DFT results

[ωB97X-D3(BJ)] gas-phase product complex Hf(N(CH3)2)3(OOH)·HN(CH3)2 from the protonolysis Hf(N(CH3)2)4 + H2O2, singlet: H-N internuclear distance for the bond formed in going from reactants to products = 1.02 Å, bond order (Mayer) of the H–N bond formed on going from reactants to products = 0.94
[ωB97X-D3(BJ)] the transition state of the gas-phase protolysis Ni(Me-amd)2 + N2H4 → Ni(Me-amd)(NH2NH) + HMe-amd, singlet path; HMe-amd: N,N'-dimethylacetamidine, Me-amd: N,N'-dimethylacetamidinate: incipient H–N bond distance = 1.23 Å, Mayer's bond order for the nascent hydrogen-nitrogen bond = 0.54
[ωB97X-D3(BJ)] product complex of the gas-phase protolysis Ti(N(CH3)2)2Cl2 + CH3OH → Ti(N(CH3)2)(CH3O)Cl2 + HN(CH3)2, singlet: H-N internuclear distance for the bond formed in going from reactants to products = 1.02 Å, bond order (Mayer) of the H–N bond formed on going from reactants to products = 0.94
[ωB97X-D3(BJ)] transition state of the gas-phase protolysis Ti(N(CH3)2)4 + CH3CH(CH3)OH → Ti(CH3CH(CH3)O)(N(CH3)2)3 + HN(CH3)2, singlet path: incipient H–N bond distance = 1.42 Å, Mayer's bond order for the nascent hydrogen-nitrogen bond = 0.27